Simulation summary

the WN (10-10) surface in P63mc, no. 186 (7.6 Å thick) was studied in DFT-PBE, where its DOS within ~0.4 eV of E_F equals 0.593 states/eV per atom. the antifluorite K2O (110) surface in Fm-3m, no. 225 (4.5 Å thick) was studied in PBE+D3(BJ), where its conduction band minimum below the vacuum level equals 1.34 eV. Within PET-OMat-S (machine-learned potential), a neutral Pt monovacancy (V_Pt) (site 1 of 3) in Pt3Zr2S3Se7 in P3m1, no. 156 (pure-element reservoirs, 45-atom supercell) (remark: doubtful: it includes the strain energy of another functional's geometry) is found to have a formation enthalpy of 3.82 eV. A sheet of Al2InGaTeSe3 in Cm (1 layer) was studied in PBE+D3(BJ), where its avg. NN distance r_NN equals 2.498 Å, its thickness between the outermost atoms equals 5.176 Å, its cell parameter a equals 3.887 Å and its b equals 6.750 Å. Ta6C2N in P312, no. 149 was studied in DFT-PBE, where its cell parameter a equals 5.379 Å and its unit cell dimension c equals 4.944 Å. The (010) surface of BaLaBi in Imm2 (5.2 Å film) was studied in DFT-PBE, where its VBM depth below vacuum equals 2.42 eV. Al4PAs2Sb in R3m, no. 160 was studied in DFT-PBEsol, where its average electron effective mass equals 0.33 m0. Within rev-vdW-DF2, a two-dimensional crystal of ZrHfSe4 in C2/m, no. 12 (1 ML) is found to have a VBM depth below vacuum of 5.71 eV. Within optB88-vdW, Pd in Fm-3m, no. 225 is found to have a DOS within ~0.2 eV of E_F of 2.213 states/eV per atom and an average Fermi velocity of 2.785 10⁵ m/s. Within MACE-MPA-0 (machine-learned potential), Ga4InAl3Sb8 in P1, no. 1 is found to have a formation energy per atom of -0.16 eV per atom. Experimentally, Zr (α (hcp), P63/mmc) has a mean surface energy of 1.9 J/m². Within DFT-PBE, the Zr (111) surface in Fm-3m, no. 225 (5.1 Å thick) is found to have a surface energy γ of 1.48 J m-2. HgZnSSe in R3m was studied in Stillinger-Weber (force field), where its cell volume per atom equals 24.0 Å³/atom. the InScN2 (110) surface in P4/mmm, no. 123 (6.8 Å thick) was studied in DFT-PBE, where its work function Φ equals 3.61 eV. the SnSiGe2 (110) surface in I-42d, no. 122 (slab thickness 8.3 Å, H-passivated) was studied in DFT (LDA) (remark: doubtful: it includes the strain energy of another functional's geometry), where its excess energy per unit surface area vs. the bulk and free H2 molecules equals 0.196 J m-2. A neutral S monovacancy (V_S) in Zn3SSe2 in P3m1, no. 156 (pure-element reservoirs, 24-atom supercell) was studied in rev-vdW-DF2 (remark: doubtful: it includes the strain energy of another functional's geometry), where its formation enthalpy equals 3.82 eV. Within DFT-r2SCAN, a neutral H interstitial in matlockite (PbFCl) in P4/nmm (24-atom cell, from the pure elements) (remark: doubtful: it includes the strain energy of another functional's geometry) is found to have a formation enthalpy of 3.02 eV.